strontium mercury chloride SrHgCl₆ (P-1) / r2SCAN+rVV10 / NN Cl–Cl separation: 2.16 Å / shortest Hg–Cl distance: 2.36 Å / shortest Sr–Cl distance: 2.82 Å